{"compound": "La at the Σ9 symmetric tilt boundary with GB plane (221) and tilt axis [1-10] in bcc Mo", "system": "areal solute density 1/0.89 nm⁻²", "method": "RPBE", "remark": "only its sign in r2SCAN was checked against measurements", "Rice-Wang strengthening energy per solute atom (positive = strengthening, negative = embrittling), solute in its most stable site on either fracture surface [eV]": -2.01}
{"compound": "substitutional Mn on Ni sites at the NiAl(110)/3C-SiC(111) interface (Si-terminated SiC)", "system": "1 solute per 1.16 nm², 10:14 surface unit cell match, twist angle 10.9°, SiC strain 1.4% and -0.6%", "method": "RPBE", "remark": "the same calculation in r2SCAN missed its lab check; an idealized interface, with no sites tried inside the SiC", "change in Griffith work of interfacial separation per solute atom (Rice-Wang, negative if embrittling), solute on the NiAl fracture surface [eV]": 0.56}
{"compound": "Mn substituting for Al at the Σ9 (221)[1-10] symmetric tilt grain boundary in CsCl-type NiAl", "system": "areal solute density 1/0.74 nm⁻²", "method": "RPBE", "remark": "not checked against measurements; the cut leaves faces that lie above the crystal's plain ones", "Rice-Wang strengthening energy per solute atom (positive = strengthening, negative = embrittling), solute in its most stable site on either fracture surface [eV]": -0.02}
{"compound": "Cu(111)/Si-terminated 3C-SiC(111) coincidence interface containing Mo", "system": "1 solute per 0.72 nm², 13:9 surface unit cell match, twist angle 13.9°, SiC strain -1.4% and -1.4%", "method": "r²SCAN", "remark": "this method missed its lab check; an idealized interface, with no sites tried inside the SiC; the conductor would break within itself first", "change in ideal work of separation per segregant atom, Rice-Wang thermodynamic model, segregant on the Cu fracture surface (negative if embrittling) [eV]": 1.10, "ΔW_sep per unit area, solute staying with the Cu slab on separation [J/m2]": 0.24}
{"compound": "Zr at the Ru(0001)/TiN(111) coincidence interface with Ti-terminated TiN", "system": "1 solute per 1.01 nm², 16:13 surface unit cell match, twist angle 13.9°, TiN strain 0.3% and 0.3%", "method": "r²SCAN", "remark": "this method missed its lab check; an idealized interface, with no sites tried inside the TiN; the conductor would break within itself first", "change in Griffith work of interfacial separation per solute atom (Rice-Wang, negative if embrittling), solute on the TiN fracture surface [eV]": 1.22, "ΔW_sep (solute on the TiN fracture surface) [J/m2]": 0.19}
{"compound": "fcc Cu Σ13 (431)[-111] symmetric tilt grain boundary containing Ni", "system": "areal solute density 1/0.98 nm⁻²", "method": "RPBE", "remark": "only its sign in r2SCAN was checked against measurements", "Rice-Wang strengthening energy per solute atom (positive = strengthening, negative = embrittling), solute in its most stable site on either fracture surface [eV]": -0.01}
{"compound": "Mn-for-Co substitution at the B20 CoSi(001)//O-terminated α-quartz SiO2(0001) coincidence interface", "system": "1 solute per 1.54 nm², 8:7 surface unit cell match, twist angle 0°, SiO2 strain 2.9% and 1.8%", "method": "PBEsol", "remark": "the same calculation in r2SCAN missed its lab check; an idealized interface, with no sites tried inside the SiO2; the partner has distorted; the host has moments that may be an artifact; the interface was relaxed in a higher electronic state; the conductor would break within itself first; the fracture surfaces are metastable; the bare oxygen-rich face may have a lower form", "change in Griffith work of interfacial separation per solute atom (Rice-Wang, negative if embrittling), solute on the CoSi fracture surface [eV]": 0.21}
{"compound": "As substituting for Si at the coincidence interface of Pnma NiSi(010) with Ta-terminated WC-type TaN(0001)", "system": "1 solute per 1.42 nm², 5:19 surface unit cell match, twist angle 7.4°, TaN strain 3.5% and -3%", "method": "PBEsol", "remark": "the same calculation in r2SCAN missed its lab check; an idealized interface, with no sites tried inside the TaN; the conductor would break within itself first", "change in Griffith work of interfacial separation per solute atom (Rice-Wang, negative if embrittling), solute on the TaN fracture surface [eV]": -2.06}
{"compound": "Ti solute at the Ru(0001)∥BLG coincidence-lattice interface", "system": "a single solute atom per 0.82 nm², 13:16 in-plane cell ratio, misoriented by 13.9°, graphene strained -1%/-1%", "method": "r2SCAN+rVV10", "remark": "the same calculation in r2SCAN missed its lab check; an idealized interface, with no sites tried inside the graphene", "change in ideal work of separation per segregant atom, Rice-Wang thermodynamic model, segregant on the Ru fracture surface (negative if embrittling) [eV]": 0.47, "ΔW_sep per unit area, solute staying with the Ru slab on separation [J/m2]": 0.09}
{"compound": "Sn at the Σ5 (001) twist grain boundary in fcc Ir", "system": "areal solute density 1/0.74 nm⁻²", "method": "RPBE", "remark": "only its sign in r2SCAN was checked against measurements", "Rice-Wang strengthening energy per solute atom (positive = strengthening, negative = embrittling), solute in its most stable site on either fracture surface [eV]": -1.98}
{"compound": "Mg substituting for Mo at the coincidence interface of tetragonal MoSi2(110) with Ti-terminated TiN(111)", "system": "1 solute per 0.71 nm², 4:9 surface unit cell match, twist angle 0.1°, TiN strain 0.9% and 0.6%", "method": "PBEsol", "remark": "the same calculation in r2SCAN missed its lab check; an idealized interface, with no sites tried inside the TiN; the conductor would break within itself first", "change in Griffith work of interfacial separation per solute atom (Rice-Wang, negative if embrittling), solute on the MoSi2 fracture surface [eV]": -1.61}
{"compound": "Pd at the Mo(110)/TiN(111) coincidence interface with N-terminated TiN", "system": "1 solute per 0.98 nm², 14:13 surface unit cell match, twist angle 0.8°, TiN strain 0.2% and -2.7%", "method": "r²SCAN", "remark": "this method missed its lab check; an idealized interface, with no sites tried inside the TiN; the fracture surfaces are metastable", "change in ideal work of separation per segregant atom, Rice-Wang thermodynamic model, segregant on the Mo fracture surface (negative if embrittling) [eV]": -1.15, "ΔW_sep per unit area, solute staying with the Mo slab on separation [J/m2]": -0.19}
{"compound": "Mg at the coincidence interface of Cu(111) with N-terminated wurtzite AlN(000-1)", "system": "one solute atom per 0.72 nm², matched at 13:9 surface cells, rotated by 13.9°, AlN strained by -2.2% and -2.2%", "method": "r²SCAN", "remark": "this method missed its lab check; an idealized interface, with no sites tried inside the AlN; the cell's two interfaces act on each other across the thin layer; the fracture surfaces are metastable; the conductor would break within itself first", "change in ideal work of separation per segregant atom, Rice-Wang thermodynamic model, segregant on the Cu fracture surface (negative if embrittling) [eV]": 0.84, "ΔW_sep per unit area, solute staying with the Cu slab on separation [J/m2]": 0.19}
{"compound": "Ti at the coincidence interface of Cu(111) with two sheets of 2H-MoS2", "system": "1 solute per 1.04 nm², 19:12 surface unit cell match, twist angle 6.6°, MoS2 strain -0.2% and -0.2%", "method": "r2SCAN+rVV10", "remark": "the same calculation in r2SCAN missed its lab check; an idealized interface, with no sites tried inside the MoS2", "change in ideal work of separation per segregant atom, Rice-Wang thermodynamic model, segregant on the Cu fracture surface (negative if embrittling) [eV]": 0.49, "ΔW_sep per unit area, solute staying with the Cu slab on separation [J/m2]": 0.08}
{"compound": "Pt segregated to the coincidence interface between Mo(110) and body-centered cubic Ta(110)", "system": "1 solute per 0.63 nm², 9:8 surface unit cell match, twist angle 19.5°, Ta strain 1.1% and 1.1%", "method": "r²SCAN", "remark": "this method missed its lab check; an idealized interface, with no sites tried inside the Ta; an atom of the conductor has entered the other material", "change in ideal work of separation per segregant atom, Rice-Wang thermodynamic model, segregant on the Mo fracture surface (negative if embrittling) [eV]": -0.59, "ΔW_sep per unit area, solute staying with the Mo slab on separation [J/m2]": -0.15}
{"compound": "interstitial O at the (11-21) twin boundary in WC-type TaN", "system": "one solute atom per 0.66 nm²", "method": "r²SCAN", "remark": "not checked against measurements; the host has moments that may be an artifact", "Rice-Wang embrittlement energy per solute atom, signed negative for embrittlers and positive for cohesion enhancers, solute not redistributed after cleavage [eV]": -3.16, "ΔW_sep per unit area, no solute redistribution after cleavage [J/m2]": -0.77, "energy to move an interstitial solute from bulk TaN to the free surface, solute as found on cleavage (negative if bound) [eV]": -4.40}
{"compound": "Mn solute at the Rh(111)∥BLG coincidence-lattice interface", "system": "a single solute atom per 0.81 nm², 13:16 in-plane cell ratio, misoriented by 13.9°, graphene strained -1.6%/-1.6%", "method": "r2SCAN+rVV10", "remark": "the same calculation in r2SCAN missed its lab check; an idealized interface, with no sites tried inside the graphene; the host has moments that may be an artifact", "change in ideal work of separation per segregant atom, Rice-Wang thermodynamic model, segregant on the Rh fracture surface (negative if embrittling) [eV]": -0.03, "ΔW_sep per unit area, solute staying with the Rh slab on separation [J/m2]": -0.01}
{"compound": "P at the Ta-terminated Cu(111)/B1-TaN(111) coincidence interface", "system": "1 solute per 0.72 nm², 13:9 surface unit cell match, twist angle 13.9°, TaN strain -2.3% and -2.3%", "method": "r²SCAN", "remark": "this method missed its lab check; an idealized interface, with no sites tried inside the TaN; the partner has distorted; the conductor would break within itself first", "change in Griffith work of interfacial separation per solute atom (Rice-Wang, negative if embrittling), solute on the TaN fracture surface [eV]": -1.60, "ΔW_sep (solute on the TaN fracture surface) [J/m2]": -0.36}
{"compound": "fcc Rh symmetric tilt Σ5 (210)/[001] GB with Zr solute", "system": "areal solute density 1/0.81 nm⁻²", "method": "PBEsol", "remark": "only its sign in r2SCAN was checked against measurements", "Rice-Wang strengthening energy per solute atom (positive = strengthening, negative = embrittling), solute in its most stable site on either fracture surface [eV]": 0.02}
{"compound": "interstitial H at the coincidence interface of Al3Sc(111) with O-terminated α-quartz SiO2(0001)", "system": "one solute atom per 0.87 nm², matched at 3:4 surface cells, rotated by 30°, SiO2 strained by 1.7% and 1.7%", "method": "r²SCAN", "remark": "this method missed its lab check; an idealized interface, with no sites tried inside the SiO2; the partner has distorted; a lower structure may exist; on the faces it's nearly two separate defects; the conductor would break within itself first; the fracture surfaces are metastable; the bare oxygen-rich face may have a lower form", "change in Griffith work of interfacial separation per solute atom (Rice-Wang, negative if embrittling), solute on the Al3Sc fracture surface [eV]": -0.11, "ΔW_sep (solute on the Al3Sc fracture surface) [J/m2]": -0.02}
{"compound": "Ag impurity at a coherent Ir(111)–Ru(0001) interface", "system": "1 solute per 0.77 nm², 1:1 surface unit cell match, twist angle 0°, Ru strain 0.5% and 0.5%", "method": "RPBE", "remark": "the same calculation in r2SCAN missed its lab check; an idealized interface, with no sites tried inside the Ru; the conductor would break within itself first", "change in ideal work of separation per segregant atom, Rice-Wang thermodynamic model, segregant on the Ru fracture surface (negative if embrittling) [eV]": -1.56}
{"compound": "substitutional Mo on Ru sites at the RuAl(110)/3C-SiC(111) interface (Si-terminated SiC)", "system": "1 solute per 1.64 nm², 13:20 surface unit cell match, twist angle 16.1°, SiC strain 0.8% and -1.3%", "method": "r²SCAN", "remark": "this method missed its lab check; an idealized interface, with no sites tried inside the SiC; the host has moments that may be an artifact", "change in Griffith work of interfacial separation per solute atom (Rice-Wang, negative if embrittling), solute on the RuAl fracture surface [eV]": -0.41, "ΔW_sep (solute on the RuAl fracture surface) [J/m2]": -0.04}
{"compound": "interfacial La in the Mo(110)/Al2O3(0001) coincidence interface (alpha polymorph of Al2O3, Al-terminated)", "system": "1 solute per 0.77 nm², 11:4 surface unit cell match, twist angle 7.1°, Al2O3 strain 2.4% and -3.9%", "method": "r²SCAN", "remark": "this method missed its lab check; an idealized interface, with no sites tried inside the Al2O3; the cell's two interfaces act on each other across the thin layer; a lower, rearranged form isn't counted", "change in ideal work of separation per segregant atom, Rice-Wang thermodynamic model, segregant on the Mo fracture surface (negative if embrittling) [eV]": -1.60, "ΔW_sep per unit area, solute staying with the Mo slab on separation [J/m2]": -0.33}
{"compound": "Sn impurity at the coincidence interface of (111)-oriented Cu and (110)-oriented W", "system": "1 solute per 1.11 nm², 10:8 surface unit cell match, twist angle 5.3°, W strain -0.3% and -2.3%", "method": "RPBE", "remark": "the same calculation in r2SCAN missed its lab check; an idealized interface, with no sites tried inside the W; the conductor would break within itself first", "change in ideal work of separation per segregant atom, Rice-Wang thermodynamic model, segregant on the Cu fracture surface (negative if embrittling) [eV]": -0.86}
{"compound": "H at the coincidence interface of Ir(111) with β-Si3N4(0001)", "system": "one solute atom per 1.60 nm², matched at 25:3 surface cells, rotated by 30°, Si3N4 strained by 3.2% and 3.2%", "method": "PBEsol", "remark": "the same calculation in r2SCAN missed its lab check; an idealized interface, with no sites tried inside the Si3N4; the fracture surfaces are metastable; includes a transfer of charge that parted faces wouldn't have", "change in Griffith work of interfacial separation per solute atom (Rice-Wang, negative if embrittling), solute on the Si3N4 fracture surface [eV]": 0.06}
{"compound": "Mn at the coincidence interface of Ru(0001) with Ti(0001)", "system": "one solute atom per 1.01 nm², matched at 16:13 surface cells, rotated by 13.9°, Ti strained by 2.2% and 2.2%", "method": "PBEsol", "remark": "the same calculation in r2SCAN missed its lab check; an idealized interface, with no sites tried inside the Ti; the conductor would break within itself first", "change in ideal work of separation per segregant atom, Rice-Wang thermodynamic model, segregant on the Ti fracture surface (negative if embrittling) [eV]": 0.94}
{"compound": "Co-site Mn at the commensurate B20 CoSi(001)/TiN(111) heterointerface, Ti-terminated on the TiN side", "system": "1 solute per 1.15 nm², 6:15 surface unit cell match, twist angle 0°, TiN strain 1.5% and -2.4%", "method": "r²SCAN", "remark": "this method missed its lab check; an idealized interface, with no sites tried inside the TiN; r2SCAN probably overstates its magnetism; the host has moments that may be an artifact; the interface was relaxed in a higher electronic state; the conductor would break within itself first", "change in Griffith work of interfacial separation per solute atom (Rice-Wang, negative if embrittling), solute on the CoSi fracture surface [eV]": 0.40, "ΔW_sep (solute on the CoSi fracture surface) [J/m2]": 0.06}
{"compound": "hydrogen at the [1-10] tilt Σ3 (111) symmetric coincidence-site-lattice grain boundary in BCC Ta", "system": "areal solute density 1/0.76 nm⁻²", "method": "r²SCAN", "remark": "only its sign was checked against measurements; the host has moments that may be an artifact", "Rice-Wang strengthening energy per solute atom (positive = strengthening, negative = embrittling), solute in its most stable site on either fracture surface [eV]": -0.43, "areal change in separation energy caused by the solute, for the most favorable site on either fracture surface [J/m2]": -0.09}
{"compound": "Co on W sites at the (211) twin boundary in C11b WSi2", "system": "areal solute density 1/0.85 nm⁻²", "method": "RPBE", "remark": "not checked against measurements", "Rice-Wang strengthening energy per solute atom (positive = strengthening, negative = embrittling), solute in its most stable site on either fracture surface [eV]": -1.37}
{"compound": "Ru substituted on the Cu sublattice at the Al-terminated θ-CuAl2(001) ‖ Ta-terminated WC-type TaN(0001) coincidence interface", "system": "1 solute per 1.08 nm², 3:15 surface unit cell match, twist angle 15°, TaN strain 0.1% and -3.7%", "method": "PBEsol", "remark": "the same calculation in r2SCAN missed its lab check; an idealized interface, with no sites tried inside the TaN; the conductor would break within itself first; the fracture surfaces are metastable", "change in Griffith work of interfacial separation per solute atom (Rice-Wang, negative if embrittling), solute on the CuAl2 fracture surface [eV]": -0.19}
{"compound": "O in an interstitial site of the (112) symmetric tilt grain boundary about [1-10] in C11b MoSi2", "system": "areal solute density 1/0.82 nm⁻²", "method": "PBEsol", "remark": "not checked against measurements", "Rice-Wang strengthening energy per solute atom (positive = strengthening, negative = embrittling), solute in its most stable site on either fracture surface [eV]": -2.55}
{"compound": "interfacial Na in the Cu(111)/N-TiN(111) coincidence interface (N-terminated TiN)", "system": "1 solute per 0.66 nm², 4:3 surface unit cell match, twist angle 30°, TiN strain -2.4% and -2.4%", "method": "PBEsol", "remark": "the same calculation in r2SCAN missed its lab check; an idealized interface, with no sites tried inside the TiN; the two sides sheared, so it depends on the coverage", "change in ideal work of separation per segregant atom, Rice-Wang thermodynamic model, segregant on the Cu fracture surface (negative if embrittling) [eV]": -1.59}